* stannite-type Cu₂ZnGeTe₄, +0.75% uniaxial strain along [100]: HISS calculated direct gap E_g,dir 0.915 eV, energy difference ΔE with respect to the unstrained lattice 0.229 meV atom⁻¹, axial stress under uniaxial loading (tensile positive) 0.366 GPa
* MgCdZnO3 in P3m1: B1WC calculated direct gap E_g,dir 1.821 eV
* BaPb₃Ga₄O₁₀ in P1: DFT-PBEsol calculated direct gap E_g,dir 2.407 eV
* SiGe13 in I-4m2: DFT-HSE06 calculated direct gap E_g,dir 0.954 eV, m_h* (harmonic average over directions) 0.089 m₀